Simulation summary

[r²SCAN] monoclinic La6CN2F3 (space group C2/m): electrons per atom (filled shells, N 2p) = 3.8, band centre from the Fermi level (filled shells, N 2p) = -3.40 eV, electrons per atom (filled shells, F 2p) = 5.5, band centre from the Fermi level (filled shells, F 2p) = -8.12 eV
[r²SCAN] monoclinic La2RhGe2 (space group C2/m): electrons per atom (filled shells, Ge 4s) = 1.4, band centre from the Fermi level (filled shells, Ge 4s) = -8.39 eV, electrons per atom (filled shells, Ge 4p) = 2.8, band centre from the Fermi level (filled shells, Ge 4p) = -2.36 eV
[r2SCAN+rVV10] triclinic C22H20Ag2F6N4O6S2 (space group P-1): electrons per atom (filled shells, Ag 4d) = 9.9, band centre from the valence band top (filled shells, Ag 4d) = -1.61 eV, electrons per atom (filled shells, C 2p) = 2.7, band centre from the valence band top (filled shells, C 2p) = -5.24 eV, electrons per atom (filled shells, O 2p) = 4.8, band centre from the valence band top (filled shells, O 2p) = -3.57 eV
[r²SCAN] InRhSbO6 (space group P-31c): electrons per atom (filled shells, Sb 5s) = 0.7, band centre from the Fermi level (filled shells, Sb 5s) = -8.56 eV, electrons per atom (filled shells, Sb 5p) = 1.0, band centre from the Fermi level (filled shells, Sb 5p) = -5.55 eV, electrons per atom (filled shells, O 2p) = 4.9, band centre from the Fermi level (filled shells, O 2p) = -3.58 eV
[r²SCAN] orthorhombic NiRhAs (space group Pnma): electrons per atom (filled shells, Ni 3d) = 8.9, band centre from the Fermi level (filled shells, Ni 3d) = -2.30 eV, electrons per atom (filled shells, Rh 4d) = 8.3, band centre from the Fermi level (filled shells, Rh 4d) = -2.71 eV, electrons per atom (filled shells, As 4s) = 1.6, band centre from the Fermi level (filled shells, As 4s) = -13.03 eV
[r2SCAN+rVV10] hexagonal SnNbTe2 (space group P-6m2): electrons per atom (filled shells, Sn 5s) = 1.8, band centre from the Fermi level (filled shells, Sn 5s) = -6.54 eV, electrons per atom (filled shells, Sn 5p) = 2.2, band centre from the Fermi level (filled shells, Sn 5p) = -2.57 eV, electrons per atom (filled shells, Nb 4d) = 4.4, band centre from the Fermi level (filled shells, Nb 4d) = -2.23 eV
[r2SCAN+rVV10] HgC12N6H8Br2 (space group P-1): electrons per atom (filled shells, H 1s) = 0.7, band centre from the valence band top (filled shells, H 1s) = -6.11 eV, electrons per atom (filled shells, Br 4p) = 5.6, band centre from the valence band top (filled shells, Br 4p) = -1.32 eV
[r²SCAN] hexagonal MnRh3Ge2 (space group P63/mmc): electrons per atom (filled shells, Mn 3d) = 5.4, band centre from the Fermi level (filled shells, Mn 3d) = -3.10 eV, electrons per atom (filled shells, Rh 4d) = 8.4, band centre from the Fermi level (filled shells, Rh 4d) = -2.75 eV, electrons per atom (filled shells, Ge 4s) = 1.4, band centre from the Fermi level (filled shells, Ge 4s) = -9.53 eV